formula	symmetry	system	method	density of states N(E) averaged over approximately EF ± 0.2 eV [states/eV per atom]
ThPt2	I4/mmm	(001) surface, 21.5 Å film	GGA-PBEsol	0.325